First-principles data

ordered Sn0.25Si0.75O2 in No. 160; optB86b-vdW; hole mass (harmonic mean over directions) 2.198 m_e
ordered Hf0.25Zr0.5Ti0.25O2 in No. 21, -1% biaxial strain in the (001) plane; DFT-LDA (remark: doubtful); hole mass (harmonic mean over directions) 2.514 m_e
ordered SnSe1.25S0.75 in No. 8, -2% biaxial strain in the (010) plane; LAK; hole mass (harmonic mean over directions) 0.714 m_e
Pb2HgB2O6 in No. 166; DFT (PBEsol) (remark: doubtful); hole mass (harmonic mean over directions) 1.970 m_e
ordered Ba0.5Sr0.5ZrO3 in No. 25; r²SCAN+rVV10 (remark: doubtful); hole mass (harmonic mean over directions) 1.339 m_e
TaNbO5 in P2/m, +0.75% biaxial strain in the (001) plane; DFT (PBE) (remark: doubtful); hole mass (harmonic mean over directions) 5.774 m_e
ordered Sn0.5Ge0.5O in No. 129, -0.8% biaxial strain in the (001) plane; rev-vdW-DF2; hole mass (harmonic mean over directions) 1.203 m_e; energy relative to the unstrained cell 1.494 meV/atom; mean in-plane stress, positive in tension -1.629 GPa
BeCd3S2Se2 in P3m1, +1% biaxial strain in the (11-20) plane, other dimensions held; DFT (PBE); hole mass (harmonic mean over directions) 0.377 m_e
SnPtS2Se2, two-dimensional crystal, +1% uniaxial strain in its plane, at right angles to a shortest lattice vector; rev-vdW-DF2; hole mass (harmonic mean over directions) 0.423 m_e; energy relative to the unstrained cell 0.868 meV/atom; uniaxial stress, positive in tension 0.699 N/m
Ga8Te2Se3S3 in P3m1; revPBE+D3(BJ); hole mass (harmonic mean over directions) 0.291 m_e
ordered GaTe0.25Se0.25S0.5 in No. 156; r²SCAN+D3(BJ); hole mass (harmonic mean over directions) 0.272 m_e; shear modulus (Hill average) 20.18 GPa; Young's modulus (Hill average) 49.89 GPa; elastic constant C11 103.6 GPa; elastic constant C12 27.03 GPa
Ge2Sc2Te5 in No. 164, +1% uniaxial strain along [1-100]; optB86b-vdW; hole mass (harmonic mean over directions) 0.701 m_e
ordered Mg0.5Zn0.5Br2 in No. 10; PBEsol+D3 (remark: doubtful); hole mass (harmonic mean over directions) 0.776 m_e
FeP2 in No. 58, on the lattice of FeAs2; DFT (r2SCAN); hole mass (harmonic mean over directions) 1.617 m_e
CdS in No. 186; DFT (r2SCAN); hole mass (harmonic mean over directions) 0.373 m_e [expt.: CdS (wurtzite, zincblende): hole mass = 0.8 m_e (300 K)]
B1 RbBr; DFT (r2SCAN); hole mass (harmonic mean over directions) 1.529 m_e
Li2TiWF12 in R-3m, -1.5% biaxial strain in the (0001) plane; PBE+D3(BJ) (remark: doubtful); hole mass (harmonic mean over directions) 5.657 m_e
ordered W0.25Mo0.75Se1.25Te0.75 in No. 156; DFT (PBE) (remark: doubtful: the gap is so narrow that the bands may be inverted); hole mass (harmonic mean over directions) 1.256 m_e
Al2TaNbO8 in Cm; DFT (PBE) (remark: doubtful); hole mass (harmonic mean over directions) 1.311 m_e
GaIn2BN4 in No. 8; rSCAN; hole mass (harmonic mean over directions) 0.259 m_e
Cd2TiSnO6 in No. 146; DFT (PBE); hole mass (harmonic mean over directions) 1.273 m_e
ordered PbHf0.5Ti0.5O3 in No. 25; vdW-DF (remark: doubtful); hole mass (harmonic mean over directions) 0.600 m_e
ordered SrZr0.5Ti0.5O3 in No. 87; rev-vdW-DF2 (remark: doubtful); hole mass (harmonic mean over directions) 1.844 m_e
ordered Sn0.5Ge0.5O2 in No. 30; DFT (r2SCAN) (remark: doubtful); hole mass (harmonic mean over directions) 2.118 m_e